Simulation summary

| crystal | space group | case | functional | remark | result |
|---|---|---|---|---|---|
| MoN | Pnma | Zn on N's site, rich limits set by the pure elements or spontaneous vacancies, ignoring other compounds | r2SCAN | not checked against measurements; the perfect host can distort, which makes this less sure | dissolution energy of Zn from bulk Zn (Mo-rich) 4.65 eV; dissolution energy of Zn from bulk Zn (N-rich) 5.68 eV |
| Ta5N6 | P63/mcm | interstitial Os | RPBE on r2SCAN geometries | not checked against measurements | dissolution energy of Os, referenced to bulk Os 5.72 eV |
| RuAl | Pm-3m | Os on Al's site | optB86b-vdW on r2SCAN geometries | not checked against measurements | dissolution energy of Os with elemental bulk Os and Al as reference states 2.10 eV |
| RuTi | Pm-3m, no. 221 | substitutional rhodium impurity at the titanium site, rich limits set by the pure elements or spontaneous vacancies, ignoring other compounds | r2SCAN | not checked against measurements | dissolution energy of Rh from bulk Rh (Ru-rich) 0.97 eV; dissolution energy of Rh from bulk Rh (Ti-rich) 2.67 eV |